DFT results

formula, symmetry, theory, remark, result
MgHg2Se3, "P6_3mc, #186", DFT-PBEsol, -, heat of formation -0.53 eV atom⁻¹
In2Ga4As3Sb3, "P3m1, #156", DFT-r2SCAN, -, heat of formation -0.31 eV atom⁻¹
Zr4TiNb3Ge4, "I-42m, #121", DFT-r2SCAN, without LO-TO splitting, ω_max(Γ) 316 cm⁻¹
CaYRh2, "Cmmm, #65", PBEsol+DMFT, -, maximum long-time d-shell magnetic moment in the paramagnetic phase 0.037 μ_B; largest instantaneous d-shell magnetic moment 1.086 μ_B; effective mass enhancement 1.065